LAK with a full core hole on r2SCAN geometries gives an O atom (neighbours In at 2.09 Å (which has 5 O), In at 2.10 Å (5 O), In at 2.14 Å (5 O); 2.63 Å from the defect) at an O vacancy (charge +2; the missing O was bonded to 2 In and 2 Zn; nearest metals Zn at 2.2 Å, In at 2.4 Å, In at 2.4 Å, Ga at 3.0 Å and Zn at 3.5 Å) in amorphous InGaZnO4 (remark: such values missed their lab check; a learned potential made the glass; includes a lasting rearrangement of the glass) a defect-induced shift of the same atom's O K-edge onset of -0.27 eV and an O K-edge XAS spectral centroid relative to that of the same atom in the absence of the defect of 0.22 eV.